DFT results

W$_{7}$Mo$_{2}$Ge in No. 166 was studied in r²SCAN, where its mass per unit volume equals 16.45 g cm⁻³, its E$_{hull}$ (compound itself excluded from the hull) equals 84 meV atom⁻¹, its crystal binding energy relative to isolated atoms equals 7.05 eV/atom and its DOS at the Fermi level equals 0.38 per eV per atom.

Within r²SCAN, Al2O3: the α-Al2O3(0001) surface with 2 Al and 2 F added, and 1 O removed, structure dbef3d is found to have an energy difference ΔE with respect to the starting configuration of -0.44 eV.